layered hexagonal (held flat) ZnO with uncompensated vacancies on 4.17% of the O sites, no applied stress or strain, modeled with a Zn₄₈O₄₆ cell by HSE06 on r2SCAN+rVV10 geometries (remark: not checked against measurements) → relative energy with respect to the wurtzite phase 138.0 meV per formula unit
layered hexagonal Al₀.₆₇Sc₀.₃₃N (layers constrained to be planar) doped with 18.8% Mg on the cation sublattice and charge-compensated by 6.25% vacancies on the N sublattice, fully relaxed, single Al₂₃Sc₁₆Mg₉N₄₅ SQS by DFT-r2SCAN (remark: not checked against measurements) → relative energy with respect to the wurtzite phase -17.0 meV per formula unit